Relaxed structures from a DFT study of the reaction HCl* → Cl* + H* on Al-terminated RuAl(100) precovered with 5.6 Cl per nm²

They can include metastable forms and reference structures, such as a clean host or a free molecule. Learned potentials proposed many of the starting structures, and made any amorphous part.

A slab (Al48Cl6Ru36), relaxed in rev-vdW-DF2 with the first 48 atoms held:
90
Lattice="10.7907 0 0 -4.1503 9.9606 0 0 0 25" pbc="T T F"
Al 0 0 6
Al 4.15 0.83 6
Al 8.3 1.66 6
Al 1.66 2.49 6
Al 5.81 3.32 6
Al -0.83 4.15 6
Al 3.32 4.98 6
Al 7.471 5.81 6
Al 0.83 6.64 6
Al 4.98 7.471 6
Al -1.66 8.3 6
Al 2.49 9.131 6
Ru 2.075 0.415 7.496
Ru 6.225 1.245 7.496
Ru -0.415 2.075 7.496
Ru 3.735 2.905 7.496
Ru 7.886 3.735 7.496
Ru 1.245 4.565 7.496
Ru 5.395 5.395 7.496
Ru -1.245 6.225 7.496
Ru 2.905 7.056 7.496
Ru 7.055 7.886 7.496
Ru 0.415 8.716 7.496
Ru 4.565 9.546 7.496
Al 0 0 8.993
Al 4.15 0.83 8.993
Al 8.3 1.66 8.993
Al 1.66 2.49 8.993
Al 5.81 3.32 8.993
Al -0.83 4.15 8.993
Al 3.32 4.98 8.993
Al 7.471 5.81 8.993
Al 0.83 6.64 8.993
Al 4.98 7.471 8.993
Al -1.66 8.3 8.993
Al 2.49 9.131 8.993
Ru 2.075 0.415 10.489
Ru 6.225 1.245 10.489
Ru -0.415 2.075 10.489
Ru 3.735 2.905 10.489
Ru 7.886 3.735 10.489
Ru 1.245 4.565 10.489
Ru 5.395 5.395 10.489
Ru -1.245 6.225 10.489
Ru 2.905 7.056 10.489
Ru 7.055 7.886 10.489
Ru 0.415 8.716 10.489
Ru 4.565 9.546 10.489
Al 0.015 0.01 11.991
Al 4.177 0.789 11.998
Al 8.272 1.693 11.996
Al 1.642 2.476 11.955
Al 5.842 3.314 12.01
Al -0.846 4.139 11.992
Al 3.345 4.971 11.966
Al 7.469 5.807 11.984
Al 0.816 6.65 11.976
Al 4.966 7.484 11.975
Al -1.658 8.308 11.979
Al 2.484 9.14 12.009
Ru 2.09 0.412 13.508
Ru -0.429 2.091 13.539
Ru 3.742 2.861 13.457
Ru 1.284 4.565 13.469
Ru 5.414 5.442 13.49
Ru -1.272 6.221 13.474
Ru 2.879 7.005 13.505
Ru 7.016 7.896 13.545
Ru 4.586 9.569 13.478
Ru 6.2 1.238 13.619
Ru 7.879 3.784 13.635
Ru 0.448 8.685 13.59
Al 8.294 1.667 14.815
Al 1.667 2.48 14.758
Al -1.671 8.291 14.782
Al 5.736 3.377 14.907
Al -0.77 4.207 14.906
Al 3.388 4.921 14.868
Al 0.778 6.573 14.906
Al 4.906 7.516 14.898
Al 2.56 9.082 14.927
Al 0.026 0.023 14.98
Al 4.134 0.783 15.018
Al 7.458 5.867 15.013
Cl 4.404 4.211 16.844
Cl 0.147 5.369 16.859
Cl 3.646 8.243 16.864
Cl 0.069 0.281 17.135
Cl 4.096 0.59 17.178
Cl 7.434 6.171 17.159
